Formula, Space group, Theory, Result
Ca₄ZnCd₃Si₄, Imm2, DFT-r2SCAN, N(E) within ~0.4 eV of E_F 0.192 states/eV per atom; ω_max(Γ) of the simulation cell 328.6 1/cm
Rb2KPdCl5F, Cm, DFT-HSE06, N(E) within ~0.4 eV of E_F 0.274 states/eV per atom; ΔE_mix vs. I4/m Rb₂KPdF₆ and I4/m Rb₂KPdCl₆ -4.156 meV per atom
Ti₄MoWAl₆, C2/m, r²SCAN+D3(BJ)-ATM, N(E) within ~0.4 eV of E_F 0.575 states/eV per atom
Zr4Ta4AgAu3, I4mm, DFT-HSE06, N(E) within ~0.4 eV of E_F 0.657 states/eV per atom; ΔE_mix vs. P4/nmm ZrTaAg and P4/nmm ZrTaAu -2.876 meV per atom